First-principles data

| compound | space group | system | functional | work function [eV] |
|---|---|---|---|---|
| Zr4CN3 (110) surface | No. 123 | film thickness 9.2 Å | r²SCAN+D3(BJ) | 2.27 |
| BaSn2Ge2 (100) surface | No. 139 | film thickness 9.8 Å | r2SCAN | 3.50 |